First-principles data

According to r2SCAN, rhombohedral NaTlS2 in R-3m, No. 166 has a m*_DOS (electrons) of 0.93 m0, an electron effective density of states (Nc) at 300 K of 2.2e+19 per cm³, an energy separation between the two lowest conduction bands of 3.50 eV, an effective mass of a hole (m*h) of 1.6 m0, a m*_DOS,h of 5.1 m0 and a VB effective density of states at 300 K of 2.9e+20 per cm³.